Calculated properties

SrMgPtGe2 (I-4m2), ε_biax = +2.25% in the (001) plane, all other strains zero | PET-MAD-S 1.6 (machine-learned potential) | lowest optical phonon at the zone centre (negative if imaginary) 51.04 cm⁻¹
orthorhombic CuGeO3 (Pmma), +1% biaxial strain in the (001) plane | MACE-MPA-0+D3(BJ) (machine-learned potential) (remark: not the ground state) | lowest optical phonon at the zone centre (negative if imaginary) 52.72 cm⁻¹